DFT results

| compound | system | functional | remark | smallest-magnitude principal value of the ²⁵Mg hyperfine tensor [MHz] | ²⁵Mg principal hyperfine coupling constant of intermediate magnitude [MHz] | largest-magnitude principal value of the ²⁵Mg hyperfine tensor [MHz] |
|---|---|---|---|---|---|---|
| rock-salt MgO | substitutional Os on the Mg site, charge -1, spin 1/2, about D4h symmetry, nucleus: Mg with 6 O at 2.08 to 2.13 Å, 2.94 Å from the atom with the most spin, mean of 4 alike | HSE06 hybrid DFT | the isotropic part lacks core polarization | -0.14 | -0.18 | -0.56 |